Compound, Symmetry, Method, Bulk resistivity at room temperature [μΩ·cm], experiment
ZrGa₃, "Pm3̄m, cubic", DFT-PBEsol, 12, -
MoSi2-type Zr₂Pd, -, DFT-r2SCAN, 21, -
CrB-type scandium monosilicide, -, DFT-r2SCAN, 18, resistivity = 30 μΩ cm (293 K)
BaCu2Ga, R-3m, DFT-r2SCAN, 22, -
MgHg₂, "I4/mmm, tetragonal", DFT-PBEsol, 12, -
Mo2C, P-31m, DFT-PBEsol, 41, Mo2C (phase not stated): resistivity = 57 μΩ cm
ScRhPd₂H₂, "I4/mmm, tetragonal", DFT-r2SCAN, 28, -
LiMgPdIn, "F4̄3m, cubic", DFT-r2SCAN, 6, -
Zr₃Sn, "Pm3̄m, cubic", DFT-r2SCAN, 60, -
Pd6CdPb, Fm-3m, DFT-PBEsol, 20, -
LaAu₅, "F4̄3m, cubic", DFT-r2SCAN, 72, -
Li₃Tl, "Fm3̄m, cubic", DFT-PBEsol, 15, -
SrCu₂Si₂, "I4/mmm, tetragonal", DFT-r2SCAN, 10, -
ScHfP₂, "R3̄m, rhombohedral", DFT-r2SCAN, 17, -
PdCu₂Zn, "P4/mmm, tetragonal", DFT-PBEsol, 4, -
CaMgAg₂, "Fm3̄m, cubic", DFT-r2SCAN, 15, -